Computed values

Mn6Si2B (space group P-62m); DFT-r2SCAN; elongation of the Wulff shape 1; Wulff shape flatness 1.02; dominant facet family's share of the equilibrium crystal shape (ECS) area 39 %; average surface energy of the equilibrium crystal shape 1.956 J/m2; formation energy at a particle size of 5 nm -0.126 eV atom⁻¹; sphericity of the Wulff shape 0.96
Cu2Sr4O7 (space group P2_1/c, No. 14); the study of doping limits (r²SCAN, against HSE06's band edges); n-type dopability limit below the conduction-band minimum (CBM) -0.72 eV; lowest Fermi level attainable by p-type doping, referenced to the VBM 0.83 eV
Mg4Te3S (space group I-42m, No. 121); HSE06+D3; magnetic moment 0.0 μB/atom
Ti3Sc4O12 (space group P-1, No. 2); DFT-HSE06; calculated lowest direct bandgap 4.53 eV
Ta2CaO6 (space group Pmma, No. 51); DFT-HSE06; calculated lowest direct bandgap 4.84 eV; calculated E_g (with SOC) 4.26 eV; mass density 6.24 g/cm3; ΔE vs. competing phases 55 meV per atom; vs expt.: Ta2CaO6 (phase not stated): band gap 4.0 eV
Al2SrSiO3N2 (space group P2_12_12_1, No. 19); DFT-r2SCAN; r2SCAN high-frequency relative permittivity 3.28
monazite-type LaAsO4 (space group P2_1/c, No. 14); evGW0 from r²SCAN; evGW0 direct band gap 7.89 eV
PdCu8Sr7O16 (space group C2/m, No. 12); DFT-HSE06; mass density 5.93 g/cm3; ΔE vs. competing phases 101 meV per atom
RbNaSmNbO5 (space group P4/nmm); DFT-r2SCAN (remark: 4f moments left out); magnetic moment 0.0 μB/atom
Sr10O25P6 (space group P3, No. 143), (0001) surface; DFT-r2SCAN (remark: may be polar); surface formation energy 0.7 J/m2
AuLiI4 (space group P2_1/c, No. 14), neutral missing I atom; r²SCAN+rVV10; change in total cell magnetization due to one vacancy 1 μB
SnHfY (space group I4/mmm, No. 139); DFT-r2SCAN; bulk modulus K 81 GPa
PbCdCa (space group P-62m, No. 189); DFT-r2SCAN; magnetic moment 0.0 μB/atom
MoGa2O6 (space group P4_2/mnm, No. 136), F in an interstitial position; DFT-r2SCAN; change in total magnetic moment of the cell on adding one F atom 0.93 μB
RuCoNb (space group I4mm, No. 107), (105) surface; DFT-r2SCAN; surface formation energy 2.6 J/m2
GaNi9Ca2 (space group Cmmm, No. 65), (100) surface; DFT-r2SCAN; surface formation energy 1.7 J/m2
luzonite Ga3AlAs4 (space group P-43m); HSE06's gap, shifted by Allen-Heine-Cardona theory (r²SCAN) and a learned potential's expansion (of a structure that only it relaxed); band gap energy E_g at T = 300 K (phonons calculated with r2SCAN) 1.51 eV
Ti9C2N4 (space group P-3c1), dilute Ga solute; DFT-r2SCAN; Ga solution enthalpy 1.69 eV; Ga solution enthalpy at saturation 2.82 eV; misfit volume of Ga 14.2 Å^3
WCa2SrN4 (space group Pbca, No. 61); DFT-HSE06; calculated lowest direct bandgap 3.72 eV; calculated E_g (with SOC) 3.71 eV
GaZnAgSe3 (space group C222, No. 21); r²SCAN+rVV10; cell volume per atom 24 Å^3/atom
MoNb (space group Cmmm, No. 65), (010) surface; the study of adsorption in BEEF-vdW (on RPBE's structures); BEEF-vdW ensemble uncertainty in the O adsorption energy 0.19 eV; BEEF-vdW ensemble uncertainty in the N adsorption energy 0.19 eV; BEEF-vdW ensemble uncertainty in the adsorption energy difference between N and O 0.22 eV
CeB4 (space group P4/mbm, No. 127); DFT-r2SCAN; shear modulus of elasticity 176 GPa; modulus of elasticity in tension 398 GPa
Ti2CrRh (space group P4/mmm); DFT-r2SCAN; E_form -0.5 eV atom⁻¹
CrTi5 (space group Cmmm, No. 65), (010) surface; RPBE; H adsorption energy (RPBE) -1.04 eV; E_ads of OH (RPBE) -2.271 eV; RPBE ΔΔE_ads (H − OH) 1.24 eV